Computed values

r2SCAN+rVV10 run on SnGeSb₄Te₈ (C2/m, monoclinic), atomically thin sheet, N = 2 layers finished: m_e* = 0.09 m_e
HSE06 hybrid DFT run on MgAgBi (F-43m), (110) surface, 11.7 Å film finished: DOS near E_F (about ±0.2 eV) = 0.104 states/eV per atom
HSE06 hybrid DFT run on Rh₃CoNb₄ (Fmm2, orthorhombic) (remark: doubtful: it includes the strain energy of another functional's geometry) finished: alloy formation enthalpy from the Pmma parent compounds NbRh and NbCo = 23.51 meV per atom
DFT (PBEsol) run on CaIrPtSi2 (P4/nmm), neutral Si interstitial, 30-atom cell, from the pure elements (remark: doubtful) finished: E_f = 2.57 eV
DD-RSH-CAM run on HfV2O7 (Pa-3), Lu substituting for Hf, 1 in 4 finished: total spin magnetic moment of the cell = 1 μ_B, maximum local spin moment = 0.107 μ_B
r2SCAN meta-GGA run on VSnS4 (Imma) finished: DOS near E_F (about ±0.4 eV) = 0.440 states/eV per atom, spin polarization ratio near the Fermi energy = 77.41 %, maximum local spin moment = 1.239 μ_B
HSE06 hybrid DFT run on AlGaMgSe₂Te₂ (C2, monoclinic) finished: cell volume per atom = 29.0 Å³/atom
r2SCAN meta-GGA run on triberyllium dinitride, slab cut parallel to the (10-10) plane, approx. thickness 7 Å, Mg instead of the outermost Be finished: EA = 2.08 eV
DFT (PBEsol) run on thortveitite-type scandium digermanate, substitutional gallium on the germanium site (Ga_Ge), substitution level 1/6 finished: length of lattice vector a = 6.419 Å, lattice constant b = 8.809 Å, c lattice constant = 4.973 Å, average bond length at the dopant site (4 nearest neighbors) = 1.832 Å, relative change in volume per atom = 0.491 %
HISS run on SnBeSb₂, slab cut parallel to the (110) plane, ca. 11 Å thick, in the ordered crystal's own setting finished: EA = 4.61 eV
r2SCAN meta-GGA run on Pd₇Mn (Fm-3m, cubic), neutral palladium monovacancy (V_Pd) (next to 12 Pd), 32 atoms/cell (remark: not the ground state) finished: DOS near E_F (about ±0.4 eV) = 0.940 states/eV per atom, spin polarization ratio near the Fermi energy = -24.92 %, maximum local spin moment = 4.400 μ_B
HSE06 hybrid DFT run on YCuP (P-6m2), (11-20) surface, 7.8 Å film (remark: doubtful: it includes the strain energy of another functional's geometry) finished: specific surface energy = 1.52 J/m^2
PET-OMat-S (machine-learned potential) run on Rh₂BaSb (R-3m, rhombohedral) finished: Hill shear modulus = 25.11 GPa, Young's modulus E in the Hill approximation = 67.25 GPa, elastic modulus C11 = 148.5 GPa, elastic modulus C12 = 70.69 GPa, elastic modulus C13 = 32.62 GPa, elastic modulus C33 = 91.28 GPa
r2SCAN meta-GGA run on SnTi₃Ba₄S₁₂ (I4mm, tetragonal) finished: ΔE_f = -1.71 eV/atom
HSE06 hybrid DFT run on K2CaHfSe4 (P2/m), Sb substituting for Ca, 1 in 4 finished: calculated largest energy gap near the Fermi level = 1.755 eV, calculated energy separation between the highest filled and lowest empty states = 0.000 eV
DFT (PBEsol) run on Co₄FeTa (F-43m, cubic), substitutional scandium on the tantalum site (Sc_Ta), substitution level 1/4 finished: DOS near E_F (about ±0.4 eV) = 1.239 states/eV per atom, spin polarization ratio near the Fermi energy = -54.88 %, total spin magnetic moment of the cell = 27.37 μ_B, maximum local spin moment = 2.679 μ_B